When Ru2MoTi3 (P4/mmm, no. 123) is calculated with PBEsol, the basal-plane resistivity scaling figure of merit (ρ0λ) is 7.903 10⁻¹⁶ Ω m², the ρλ along the c-axis is 12.93 10⁻¹⁶ Ω m², the Voigt-Reuss-Hill Poisson ratio ν_VRH is 0.320, the longitudinal wave velocity of the polycrystalline aggregate is 6.311 km/s, the polycrystalline transverse sound velocity is 3.246 km/s and the Debye temperature from elastic constants is 443.6 K. We ran PBEsol on MgB (R-3m, no. 166) and found that its basal-plane resistivity scaling figure of merit (ρ0λ) is 11.18 10⁻¹⁶ Ω m² and its ρλ along the c-axis is 19.82 10⁻¹⁶ Ω m². When Si2CGe (P3m1, no. 156) is calculated with AM05, the basal-plane resistivity scaling figure of merit (ρ0λ) is 14.81 10⁻¹⁶ Ω m² and the ρλ along the c-axis is 40.06 10⁻¹⁶ Ω m². When Al3PtSr (I4mm, no. 107) is calculated with PBEsol, the basal-plane resistivity scaling figure of merit (ρ0λ) is 11.91 10⁻¹⁶ Ω m², the ρλ along the c-axis is 15.58 10⁻¹⁶ Ω m², the Voigt-Reuss-Hill Poisson ratio ν_VRH is 0.298, the longitudinal wave velocity of the polycrystalline aggregate is 4.699 km/s, the polycrystalline transverse sound velocity is 2.519 km/s and the Debye temperature from elastic constants is 306.4 K. When AlZnTi (P-6m2, no. 187) (on the lattice of TiZnGa) is calculated with PBEsol, the basal-plane resistivity scaling figure of merit (ρ0λ) is 37.24 10⁻¹⁶ Ω m² and the ρλ along the c-axis is 8.617 10⁻¹⁶ Ω m². We ran r2SCAN on GaTi2N (R-3m, no. 166) and found that its basal-plane resistivity scaling figure of merit (ρ0λ) is 15.27 10⁻¹⁶ Ω m² and its ρλ along the c-axis is 15.39 10⁻¹⁶ Ω m². When CuPt-type AgPd is calculated with LDA, the basal-plane resistivity scaling figure of merit (ρ0λ) is 7.767 10⁻¹⁶ Ω m² and the ρλ along the c-axis is 13.69 10⁻¹⁶ Ω m². We ran PBEsol on Ca2YS3 (P-3m1) and found that its basal-plane resistivity scaling figure of merit (ρ0λ) is 20.17 10⁻¹⁶ Ω m², its ρλ along the c-axis is 106.2 10⁻¹⁶ Ω m², its Voigt-Reuss-Hill Poisson ratio ν_VRH is 0.228, its longitudinal wave velocity of the polycrystalline aggregate is 6.376 km/s, its polycrystalline transverse sound velocity is 3.784 km/s and its Debye temperature from elastic constants is 449.1 K. When Mo (Im-3m) (+3% uniaxial strain along [001], other dimensions held) is calculated with r2SCAN, the basal-plane resistivity scaling figure of merit (ρ0λ) is 6.475 10⁻¹⁶ Ω m², the ρλ along the c-axis is 6.466 10⁻¹⁶ Ω m², the E_strain is 20.40 meV per atom and the longitudinal stress in uniaxial tension (+) or compression (−) is 13.45 GPa. We ran SOGGA on hcp Cd (P63/mmc) (at 3 GPa) and found that its basal-plane resistivity scaling figure of merit (ρ0λ) is 12.54 10⁻¹⁶ Ω m² and its ρλ along the c-axis is 9.858 10⁻¹⁶ Ω m². When IrPd (R-3m) is calculated with rSCAN, the basal-plane resistivity scaling figure of merit (ρ0λ) is 4.811 10⁻¹⁶ Ω m² and the ρλ along the c-axis is 4.475 10⁻¹⁶ Ω m². When Ir2Ru (I4/mmm, no. 139) (on the lattice of RuPt2) is calculated with r2SCAN, the basal-plane resistivity scaling figure of merit (ρ0λ) is 4.393 10⁻¹⁶ Ω m² and the ρλ along the c-axis is 6.040 10⁻¹⁶ Ω m².